Computed values

Q: What does DFT-PBEsol give for AlPTe2Se2 (P1, triclinic)?
A: The me* is 0.57 mₑ.

Q: What does DFT-PBEsol give for Rb2CuAuI4Br2 (Fmmm, orthorhombic)?
A: The me* is 0.23 mₑ.

Task: estimate the HSE06+D3 result for a sheet of Hf2ZrS3Se3 (P31m) (2 layers).
Answer: me* 0.41 mₑ

Task: estimate the r²SCAN+D3(BJ) result for a two-dimensional (2D) nanosheet of AsSe2 (C2/m, monoclinic) (2L).
Answer: me* 0.25 mₑ